First-principles data

According to PBEsol, the band of the rock of CH2 bonded to C and N (mixed with the rock of CH3 bonded to C; the lower in wavenumber of 2 such; 2 modes per cell) at the reacting site after the step O-SiMe3* + SiH2(NEt2)2 → O-SiH2(NEt2)* + SiMe3(NEt2) (earlier: SiMe3(NMe2) binds at O-H and loses NMe2 as HNMe2) on α-cristobalite SiO2(101) surface with 4.9 single silanol groups per nm² (cell area 1.6 nm²) (remark: not checked against measurements; the product may have lower forms; rough, from few k-points) has an in-plane IR intensity per cell (x + y) of 28 km/mol.